Calculated properties

At the r2SCAN with half a core hole level, an O atom (neighbours Ga at 1.96 Å (which has 5 O), Zn at 1.97 Å (4 O), Zn at 1.98 Å (5 O), Zn at 2.06 Å (4 O); 3.55 Å from the defect) at an O vacancy (charge 0; the missing O was bonded to 1 In, 1 Ga and 2 Zn; nearest metals Ga at 1.4 Å, Zn at 1.4 Å, In at 2.5 Å, Zn at 2.7 Å and Zn at 3.4 Å) in amorphous InGaZnO_x (In/Ga/Zn molar ratio 1/3/2) (1 eV broadening, energies calibrated against the measured ZnO peak) (remark: not checked against measurements; a learned potential made the glass) shows a peak cross-section of the O K-edge absorption (1st of 2 peaks) of 1.06 Mb and a peak cross-section of the O K-edge absorption (2nd of 2 peaks) of 1.03 Mb.
According to HSE06, an N dangling bond (backed by two Si) near the interface of Si3N4 on the polar faces of Al0.25Ga0.75N (2.4 Å into the amorphous Si3N4 from interface 2, the N face, (000-1), of Al0.25Ga0.75N against Si3N4, total charge 0, reaction: N• + H2 → N-H + H) (remark: one path at one site in one model; the released atom ends up bonded, not free; not checked against measurements) has an energy of the initial state relative to the neutral dangling bond alone and H2 in the gas of 0.39 eV, an energy of the transition state relative to the neutral dangling bond alone and H2 in the gas of 1.34 eV and a reaction energy from separated reactants to separated products of 0.34 eV.
At the PBEsol on HSE06 geometries level, a vacancy of Al in α-Al2O3 [R-3c] (charge +2, spin 3/2, about C1 symmetry, nucleus: O with 3 Al at 1.87 to 1.93 Å, with the most spin, mean of 2 alike) (remark: a lower, rearranged state exists; the state is in doubt) shows an isotropic ¹⁷O hyperfine coupling a of -8.73 MHz, an axial ¹⁷O hyperfine coupling b (A∥ = a + 2b) of -31.0 MHz, a quadrupole coupling eQVzz/h of ¹⁷O of -9.00 MHz and a net spin on the atom (in its Voronoi cell) of 0.606 electrons.
At the rev-vdW-DF2 level, the adsorption system SiH2OC(CF3)(CHC(CF3)(O)) on iridium (111) (remark: a pose with a barely broken bond is lower; some starts fell apart, so it may be short-lived) shows a net Bader charge on the adsorbate of -0.14 e, a work function change on adsorption (one adsorbate per 1.61 nm²) of 0.18 eV and a highest harmonic wavenumber of the adsorbate of 3009 cm-1.
According to HSE06, Cl on Si's site in diamond cubic Si [Fd-3m] (charge +2, spin 1/2, about C2v symmetry, nucleus: Si with 4 Si at 2.35 to 2.36 Å, 3.89 Å from the atom with the most spin, mean of 2 alike) has a net spin on the atom (in its Voronoi cell) of 0.006 electrons, a net s spin on the atom (in its PAW sphere) of 0.001 electrons and a net p spin on the atom (in its PAW sphere) of 0.001 electrons.
According to RPBE//rev-vdW-DF2, the reaction CH3C(O)CHC(CH2)O* → CH3CCHC(CH2)O* + O* on Al-terminated θ-CuAl2(001) (remark: not checked against measurements) has a reaction energy (each species adsorbed separately) of -1.14 eV.
At the PBEsol on rescaled r2SCAN geometries level, NbAs (niobium arsenide) [I41md] (remark: not checked against measurements) shows a bulk ballistic conductance per area at 300 K (along [11-1]) of 0.0326 ×10¹⁵ S/m².
At the HSE06 level, an interstitial Ni atom (Ni_{i}) in monoclinic hafnium oxide (charge +1, spin 1/2, about Ci symmetry, nucleus: Hf with 7 O at 2.05 to 2.22 Å, 2.93 Å from the atom with the most spin, mean of 2 alike) (remark: hardly checked against measurements for such a metal; the isotropic part lacks core polarization) shows an isotropic ¹⁷⁷Hf hyperfine coupling a of -1.66 MHz and an axial ¹⁷⁷Hf hyperfine coupling b (A∥ = a + 2b) of -0.05 MHz.
At the r2SCAN+rVV10 on rescaled rev-vdW-DF2 geometries level, outward diffusion of B at the stepped Mo(321) surface (1.8 B atoms/nm², from its most stable site up to 2.15 Å deep to that on the surface) (remark: not checked against measurements) shows an overall barrier (without zero-point energy) of 1.15 eV.
At the ωB97M-V//ωB97X-D3(BJ) level, gas-phase elimination of atomic fluorine from NbF2Cl⁺ yielding NbFCl⁺ (remark: not checked against measurements) shows a dissociation energy at 0 K of 5.50 eV.
According to PBEsol + Boltzmann transport with a constant mean free path, D03 Cu3Al (cell and coordinates from the r²SCAN meta-GGA) (remark: the same calculation in r2SCAN missed its lab check; the lattice has imaginary phonons at 295 K in one or more functionals) has an ordinary weak-field Hall coefficient at 295 K (negative if electron-like) of 0.477 ×10⁻¹⁰ m³/C.
At the harmonic transition-state theory on rev-vdW-DF2 level, cyclo[CH(CH2CH3)CH2CH2CH2CH2]* → cyclo[C(CH2CH3)CH2CH2CH2CH2]* + H* on Ru/Si-terminated CsCl-type RuSi(110) (remark: this method missed its lab check on barriers) shows a log10 of the forward rate constant in s⁻¹ (200 °C) of -1.3, a log10 of the forward rate constant in s⁻¹ (300 °C) of 1.1, a log10 of the forward rate constant in s⁻¹ (400 °C) of 2.7, a log10 of the backward rate constant in s⁻¹ (300 °C, per site at unit coverages) of 6.7 and a log10 of the reaction probability per collision from the gas (300 °C) of -9.7.
At the ωB97M-V//ωB97X-D3(BJ) level, the dissociative (e,2e) ionization of gas-phase HfF(NH2) to NH2⁺ and neutral HfF (remark: not checked against measurements; the spin-orbit correction may lower a closed shell slightly too much) shows a thermochemical threshold energy at 0 K of 15.49 eV.
According to detailed balance with unit sticking on RPBE//rev-vdW-DF2, CH3CCH on the Si/Ti-terminated C54 TiSi2(131) surface (a < b < c setting) (remark: the same calculation in rev-vdW-DF2 missed its lab check on binding energies) has a log10 of the desorption rate constant in s⁻¹ (200 °C) of -2.2, a log10 of the desorption rate constant in s⁻¹ (300 °C) of 1.2 and a log10 of the desorption rate constant in s⁻¹ (400 °C) of 3.7.
According to HSE06 on r2SCAN geometries, an O atom (bonded to 3 Ga and 1 Zn; 1.98 Å from the defect) at an O vacancy holding one H (charge +1; as H on metal; the missing O was bonded to 3 Ga; nearest metals Ga at 1.8 Å, Ga at 2.0 Å, Ga at 2.0 Å, Zn at 3.2 Å and Ga at 3.4 Å) in amorphous GaZnO_x (Ga/Zn = 5/1) (remark: such values missed their lab check; a learned potential made the glass; includes a lasting rearrangement of the glass) has a quadrupole coupling C_Q of ¹⁷O of 2.09 MHz.
At the HSE06 (partly with r2SCAN force constants) + T-matrix and Boltzmann transport level, an interstitial Al atom (Al_{i}) in 3C-silicon carbide [F-43m] (charge state +3, free-carrier scattering neglected, defect concentration 1 × 10²⁰ cm⁻³) (remark: the same calculation in r2SCAN missed its lab check on dopants that give free carriers; the defect's scattering is probably a little low; may not be converged in the phonon mesh) shows a lattice thermal conductivity at 300 K (free paths limited by boundaries to 20 nm) of 28.0 W/(m K), a lattice thermal conductivity at 300 K (free paths limited by boundaries to 100 nm) of 63.3 W/(m K) and a lattice thermal conductivity at 300 K (free paths limited by boundaries to 1000 nm) of 135 W/(m K).